DFT results

| Compound | System | Theory | Remark | Smallest bonded O–Mg distance [Å] | Largest bonded O–Mg distance [Å] | O–Mg bond length to the adsorbate [Å] |
|---|---|---|---|---|---|---|
| hydroxylated (111)-oriented MgO slab with 13.1 bridged OH groups per nm² | surface O atom (bonded to 3 Mg, and to Mg of the adsorbate; level with the adsorbate-free surface's top heavy atom) beside the adsorbed product of the step O-Mg(C5H5)* + H2O → O-Mg(OH)* + CpH (earlier: MgCp2 binds at O-H and loses Cp as CpH), surface coverage 1.09 nm⁻² | r2SCAN+rVV10 | the product may have lower forms | 1.99 | 2.00 | 1.88 |